Calculated properties

Si3N4/Al0.25Ga0.75N stack with interfaces on the polar Al0.25Ga0.75N faces, N dangling bond (backed by two Si) (charge +1; 3.4 Å into the amorphous Si3N4 from the interface at the N face (000-1) of Al0.25Ga0.75N; nearest its centre are N at 0.0 Å, N at 1.5 Å and Si at 1.8 Å) in a stack
functional: PBEsol on HSE06 geometries
remark: atoms' shifts narrowly missed their lab check; one small model of the interface; the defect has rebonded away from its first site
defect-induced initial-state N 1s core-level shift for one atom 0.0 Å from the defect center: 2.04 eV
defect-induced initial-state N 1s core-level shift for one atom 1.5 Å from the defect center: 1.31 eV
defect-induced initial-state Si 2p core-level shift for one atom 1.8 Å from the defect center: 0.49 eV
defect-induced initial-state Si 2p core-level shift for one atom 1.9 Å from the defect center: 0.39 eV
defect-induced initial-state N 1s core-level shift for one atom 2.5 Å from the defect center: -0.02 eV
defect-induced initial-state Si 2p core-level shift for one atom 2.6 Å from the defect center: -0.27 eV

TaN(001)–amorphous HfO2–TaN(001) junction with O added at an areal density of 4.8 nm⁻², interstitial O (3.2 Å into the electrode from the electrode's outer plane; nearest its centre are O at 0.0 Å, Ta at 2.0 Å and Ta at 2.0 Å) in a stack
functional: PBEsol on r2SCAN geometries
remark: atoms' shifts narrowly missed their lab check; one small model of the interface; the stack has a lower, rebuilt form; includes a wider rearrangement of the stack
defect-induced initial-state N 1s core-level shift for one atom 3.2 Å from the defect center: 0.23 eV
defect-induced initial-state Ta 4f core-level shift for one atom 3.3 Å from the defect center: -0.08 eV
defect-induced chemical shift of the tantalum 4f binding energy (initial state, one atom, lower-valued of 2 environments at 3.4 Å from the defect centre): -0.05 eV
defect-induced Ta 4f BE shift without final-state effects (one atom 3.4 Å from the defect center, higher signed value of the 2 site types there): 0.07 eV
defect-induced Ta 4f BE shift without final-state effects (mean of 2 atoms 3.5 Å from the defect center): -0.23 eV
defect-induced initial-state N 1s core-level shift for one atom 3.5 Å from the defect center: -0.12 eV